compound	case	theory	remark	result
bare (110) face of tungsten	H2O adsorbed on a full inhibitor layer of butanoic acid (bound by nPrCOOH → C4H7O* + O* + ½ H2; 4.0 per nm²), A = 1.48 nm² per cell	transition-state theory on optB88-vdW//r2SCAN+rVV10	r2SCAN+rVV10 missed its lab check on layers' densities and losses	molecular desorption activation energy from the local Arrhenius slope at 250 °C 0.34 eV; log10 of the molecular desorption rate constant in s⁻¹ at 150 °C 12.1; log10 of the molecular desorption rate constant in s⁻¹ at 250 °C 12.9
bare amorphous HfO2	bis(ethylcyclopentadienyl)ruthenium adsorbed on a full inhibitor layer of aniline (bound by aniline → C6H6N* + H*; 1.7 per nm²), 1.19 nm² cell	transition-state theory on HSE06-D3(BJ)//r2SCAN+rVV10	not checked against measurements; crowded by its periodic images; one patch of a glass that a learned potential made; with estimated vibrations	molecular desorption activation energy from the local Arrhenius slope at 250 °C 1.08 eV; log10 of the molecular desorption rate constant in s⁻¹ at 150 °C 5.4; log10 of the molecular desorption rate constant in s⁻¹ at 250 °C 7.8; log10 of the molecular desorption rate constant in s⁻¹ at 350 °C 9.5